Simulation summary

formula, system, functional, remark, result
glassy MgSiO3, "reaction Si-O + HF → Si-F + H-O of one molecule with one Si-O bond, at one 1.62 Å bond picked for a low product, with the attacked Si bonded to 4 O, and the leaving O to 1 Si and 2 Mg at angles of 91° and 170° to the bond", r2SCAN+rVV10, this method missed its lab check on reaction energies; a learned potential made the glass; other bonds change too; the search is unsure in glasses with a metal; the molecule splits at another bond first, reaction Gibbs energy at 25 °C and 1 bar partial pressure of each gas -0.77 eV; reaction Gibbs energy at 400 °C and 1 bar partial pressure of each gas -0.22 eV; reaction Gibbs energy at 900 °C and 1 bar partial pressure of each gas 0.46 eV
amorphous SiO2 network averaging 1/6 OH group per Si atom (model stoichiometry Si36O75H6), "reaction Si-OH + HCl → Si-Cl + H2O of one molecule with one Si-OH bond, at one 1.62 Å bond picked for a low product, with the attacked Si bonded to 4 O, and the leaving O to 1 H and 1 Si at an angle of 124° to the bond", r2SCAN+rVV10, this method missed its lab check on reaction energies; the glass is a bond-switching model, "ΔG_rxn (25 °C, gas-phase byproduct, each gas at 1 bar) 0.18 eV; ΔG_rxn (400 °C, gas-phase byproduct, each gas at 1 bar) 0.15 eV; ΔG_rxn (900 °C, gas-phase byproduct, each gas at 1 bar) 0.13 eV"
OSG network (SiCOH) of composition Si27C18O45H54 with 1.5 silicon atoms per CH3 group, "reaction Si-O + H2O → Si-OH + H-O of one molecule with one Si-O bond, at one 1.63 Å bond picked for a low transition state, with the attacked Si bonded to 4 O, and the leaving O to 2 Si at an angle of 126° to the bond", r2SCAN+rVV10, this method missed its lab check on reaction energies; the glass is a bond-switching model, reaction Gibbs energy at 25 °C and 1 bar partial pressure of each gas 0.14 eV; reaction Gibbs energy at 400 °C and 1 bar partial pressure of each gas 0.71 eV; reaction Gibbs energy at 900 °C and 1 bar partial pressure of each gas 1.42 eV
amorphous SiBCN with 8 at.% H (Si28B24N54C8H10 model), "reaction Si-N + NH3 → Si-NH2 + H-N of one molecule with one Si-N bond, at one 1.84 Å bond picked for a low transition state and for a low product, with the attacked Si bonded to 4 N, and the leaving N to 3 Si at angles of 108° and 129° to the bond", r2SCAN+rVV10, this method missed its lab check on reaction energies; the glass is a bond-switching model; this glass's gap and easiest reactions may be those of defects, reaction Gibbs energy at 25 °C and 1 bar partial pressure of each gas -1.13 eV; reaction Gibbs energy at 400 °C and 1 bar partial pressure of each gas -0.50 eV; reaction Gibbs energy at 900 °C and 1 bar partial pressure of each gas 0.30 eV